Computed values

Task: estimate the r2SCAN+rVV10 with HSE06 band edges result for iron at the scandium position in scandium(III) telluride in Fddd (site 16g at 0.12 0.12 0.04, in the growth that favours it most).
Answer: formation energy (E_F = E_g/2) 0.74 eV

Q: What does r2SCAN with HSE06 band edges give for a gallium-on-silicon antisite in Ga2O7Si2 in P21/c (in the growth that favours it most) (remark: further charges may be stable)?
A: The formation energy (E_F = E_g/2) is 1.32 eV.